First-principles data

According to HSE03, the (110) facet of N5 Ti1 Zr4 (space group No. 87) (20.1 Å film) has a mean density of states in a window of roughly ±0.2 eV centred on EF of 0.367 states/eV per atom.

According to DFT (r2SCAN), substitutional bismuth on the vanadium site in a sheet of Se6 Ti1 V2 (1 in 6) has a mean density of states in a window of roughly ±0.4 eV centred on EF of 0.382 states/eV per atom, a DOS spin polarization near EF of 37.14 %, a net μ_spin per cell of 6.187 μ_B and a maximum atom-resolved spin moment of 1.489 μ_B.

At the DFT (PBEsol) level, the (110) surface of ZnAl3 (space group P4/mmm) (6.0 Å film) shows a γ_surf of 1.09 J m⁻².

According to BEEF-vdW, substitutional bismuth on the chromium site in L12-ordered CrPt₃ (1 in 8) (remark: doubtful) has a net μ_spin per cell of 20 μ_B.

According to MS-B86bl, the (100) facet of F2 O2 Rb1 (space group No. 12) (10.0 Å film) (remark: doubtful: it includes the strain energy of another functional's geometry) has a γ_surf of 0.12 J m⁻².

At the optPBE-vdW level, a (101̄0)-oriented film of Au1 Cu1 Pd2 Sn4 (about 11 Å thick, with Pb for the outermost Sn) shows a mean density of states in a window of roughly ±0.2 eV centred on EF of 0.490 states/eV per atom.

At the rev-vdW-DF2 level, substitutional lead on the zirconium site (site 1 of 3) in P2 Se4 Zr5 (space group No. 12) (1 in 15) shows a mean density of states in a window of roughly ±0.4 eV centred on EF of 0.432 states/eV per atom.

At the optB88-vdW level, the (101) facet of Ga1 Ge1 Nb4 (space group No. 124) (6.0 Å film) (remark: doubtful: it includes the strain energy of another functional's geometry) shows a γ_surf of 2.12 J m⁻².